crystal, symmetry, system, functional, remark, result
anatase titanium dioxide, #141, "pair made of a N dopant on an O site and a N dopant on an O site (N_O–N_O), net charge +2 e", r2SCAN, -, Bader charge of Ti (mean over 2 atoms 2.0 Å from the defect's centre) 2.20 e; Bader charge of O (mean over 4 atoms 2.7 Å from the defect's centre) -1.17 e; Bader charge of O (mean over 2 atoms 3.0 Å from the defect's centre) -1.17 e; Bader charge of Ti (mean over 2 atoms 3.3 Å from the defect's centre) 2.28 e; Bader charge of O (mean over 2 atoms 3.5 Å from the defect's centre) -1.16 e; Bader charge of O (mean over 4 atoms 3.7 Å from the defect's centre) -1.17 e
clean TiN(100), -, "surface Ti atom (bonded to 5 N, and to N of the adsorbate; 0.1 Å below the adsorbate-free surface's top heavy atom) beside intact adsorbed NF3, surface coverage 0.86 nm⁻²", r2SCAN on r2SCAN+rVV10 geometries, "at best metastable, as a reacted form is lower", "Bader charge of Ti (ground state) 1.80 e; Bader charge of Ti (with the core hole, counting its charge) 1.43 e"